Simulation summary

Si₀.₆Al₀.₂₈B₀.₁₂O₁.₃₅N₀.₃ glass was studied in r²SCAN (remark: a learned potential made the glass), where its static dielectric constant ε0 equals 5.73.